Simulation summary

compound & symmetry & system & method & result \\
\hline
CoGa$_{15}$Bi$_{8}$P$_{8}$ & C2, No. 5 & - & r²SCAN+rVV10 & largest atomic moment 1.86 μB; magnetisation 0.03 T; size of the spin polarisation at Fermi level 99 %; lead of parallel spins over the best other order 11 meV per magnetic atom \\
Mg$_{2}$AsN$_{3}$ & Cmc2$_{1}$, No. 36 & - & HSE06 & theoretical least direct gap 4.22 eV \\
VW$_{7}$(P$_{2}$O$_{7}$)$_{8}$ & P$\bar{1}$, No. 2 & - & r²SCAN+U & formation energy -2.35 eV per atom \\
strontium lanthanum aluminate & I4mm, No. 107 & - & HSE06 & theoretical least direct gap 4.77 eV; theoretical band gap with spin-orbit coupling 4.53 eV \\
Hg$_{2}$AuAlSe$_{4}$ & I$\bar{4}$2m, No. 121 & - & r²SCANh & formation energy -0.45 eV per atom \\
(10$\bar{1}$4) ordered MgSe$_{0.5}$S$_{0.5}$ surface & R$\bar{3}$m, No. 166 & - & r²SCAN & semilocal ionisation energy 5.24 eV; semilocal electron affinity 2.58 eV \\
PbTi$_{2}$O$_{6}$ & Pbcn, No. 60 & - & r²SCAN & shear modulus 75 GPa; Young's modulus 199 GPa \\
Ba$_{2}$LaSbO$_{6}$ & R$\bar{3}$, No. 148 & - & HSE06 & volume 16.0 Å³ per atom \\
(101) CuGa surface & Pnma, No. 62 & - & RPBE & surface energy 0.63 J/m² \\
(201) ordered Hf$_{0.25}$Ti$_{0.75}$N surface & Cmmm, No. 65 & - & r²SCAN & work function 2.51 eV \\
InSiS$_{3}$ & P$\bar{3}$1m, No. 162 & - & r²SCAN+rVV10 & mean linear thermal expansion at 300 K in the full quasi-harmonic approximation by r2SCAN 12.3 10⁻⁶/K; share of the positive part of the expansion at 300 K that modes with a negative Grüneisen parameter cancel, by r2SCAN 0.00 %; lowest thermal expansion in any direction at 300 K by r2SCAN 8.3 10⁻⁶/K; highest thermal expansion in any direction at 300 K by r2SCAN 16.9 10⁻⁶/K \\
Hf$_{2}$GeN & P6$_{3}$/mmc, No. 194 & compare: mixture & PBEsol & volume in PBEsol 14.90 Å³ per atom; formation energy in PBEsol -1.234 eV per atom \\